Q: What does r²SCAN on PBEsol geometries give for W randomly substituted for Ni in NiSi (Pnma) (c = 12.0/100 per lattice site, or 24% relative to Ni sites only) (remark: a cell changed shape, which a film might not allow)?
A: The electronic density of states at the Fermi energy, N(EF) is 0.36 states/(eV atom).

Task: estimate the DFT-r2SCAN result for a free-standing 0.39 nm thick (010) film of Cu3Al (Pmmn) (with the a axis shorter than b, 3 atomic layers, both faces Al/Cu-terminated).
Answer: electronic density of states at the Fermi energy, N(EF) 0.381 states/(eV atom)